Calculations on TiVB2C [R3m] with a learned potential, on a structure that the potential relaxed and DFT didn't yield an equilibrium volume V0 from ML force field relaxation only (no DFT relaxation) of 8.66 Å3/atom, an E_f (MLIP energy and geometry, not DFT-relaxed) of -0.791 eV per atom and a ΔE_MLIP vs. competing phases (MLIP-relaxed, not DFT-relaxed) of 51 meV atom⁻¹.
With a learned potential, on a structure that the potential relaxed and DFT didn't, we obtain for Ti2BC [C2/m] an equilibrium volume V0 from ML force field relaxation only (no DFT relaxation) of 10.64 Å3/atom, an E_f (MLIP energy and geometry, not DFT-relaxed) of -0.875 eV per atom and a ΔE_MLIP vs. competing phases (MLIP-relaxed, not DFT-relaxed) of 33 meV atom⁻¹.